At the r2SCAN on HSE06 geometries level, the Mg_Al–Y_Al complex in wurtzite aluminium nitride (P6_3mc, no. 186) (charge +1, spin 1, about C1 symmetry, nucleus: Al with 4 N at 1.86 to 1.90 Å, 3.31 Å from the atom with the most spin) shows a ²⁷Al nuclear quadrupole coupling constant (NQCC) of 4.29 MHz and a Voronoi spin population of the atom of -0.006 electrons.